delafossite CoPtO2 | RPBE (remark: not checked against measurements) | SF, summed over both spins: 13.5 Å⁻² | average Fermi velocity: 8.39 ×10⁵ m/s | density of states at the Fermi level: 0.121 states/(eV atom)
Ni2AuSn4 in No. 166 | DFT (PBEsol) (remark: not checked against measurements) | SF, summed over both spins: 24.9 Å⁻² | average Fermi velocity: 8.40 ×10⁵ m/s | density of states at the Fermi level: 0.403 states/(eV atom)